Simulation summary

PBE0-D3(BJ) gives the gas-phase reaction Rh(thd)(cod) → Rh(thd) + cod (cod: 1,5-cyclooctadiene, thd: 2,2,6,6-tetramethyl-3,5-heptanedionato) a shortest Rh-C distance to the leaving ligand in the reactant of 2.087 Å, a longest Rh-C distance to the leaving ligand in the reactant of 2.103 Å, a total Wiberg-Mayer bond order to the leaving ligand of 2.06, a Bader charge on the leaving ligand in the reactant of -0.07 e and an electronic dissociation energy to unrelaxed fragments of 486 kJ/mol.
PBE0-D3(BJ) predicts that the gas-phase reaction RhCp(C4H6) → Rh(C4H6) + Cp (C4H6: butadiene) has a shortest Rh-C distance to the leaving ligand in the reactant of 2.192 Å, a longest Rh-C distance to the leaving ligand in the reactant of 2.263 Å, a total Wiberg-Mayer bond order to the leaving ligand of 1.18, a Bader charge on the leaving ligand in the reactant of -0.24 e and an electronic dissociation energy to unrelaxed fragments of 484 kJ/mol.